Formula, Case, Theory, Remark, Result
gas-phase TS for protolytic formation of Zr(CH3O)3Cl from Zr(CH3O)2Cl2 and CH3OH with release of HCl, on the S = 0 spin surface, ωB97X-D3(BJ), -, Zr-Cl distance (breaking bond) 3.02 Å; Zr-Cl Mayer bond order (breaking bond) 0.27; H-O distance (breaking bond) 1.53 Å; H-O Mayer bond order (breaking bond) 0.14; Zr-O distance (forming bond) 2.01 Å; Zr-O Mayer bond order (forming bond) 0.70
fluorite calcium difluoride, Sr_Ca, DD-RSH-CAM, this charge state isn't settled, "distance from the Sr atom to its nearest neighbour, F (charge +1) 2.39 Å; displacement of the Sr atom from the lattice site (charge +1) 0.04 Å"